Simulation summary

orthorhombic VFe6Si5 (space group Immm) by r2SCAN → shear elastic modulus 153 GPa, modulus of elasticity in tension 380 GPa, Poisson's coefficient ν 0.24, density 6.97 g/cm^3, hydrostatic bulk modulus 246 GPa, universal anisotropic index 0.02